First-principles data

compound & case & functional & remark & (+2/+1) charge transition level above the Si VBM [eV] & (+2/0) charge transition level above the Si VBM [eV] & (+1/0) charge transition level above the Si VBM [eV] \\
\hline
O vacancy with added H and Cl near the interface of SiO2 on Si(001) (model 2) & located in Si, interface 1 at a distance of 0.8 Å & TASK & one site in one model; one charge is only metastable; the same calculation in HSE06 missed its lab check & -0.01 & -0.75 & -1.48 \\